DFT results

formula	symmetry	case	method	energy per atom referenced to the Pmm2-ordered phase with 33% unlike pairs [meV/atom]
RuCo2IrRh2Al6	No. 25	Pmm2 order with 50% unlike pairs	MACE-MPA-0 (machine-learned potential)	3.174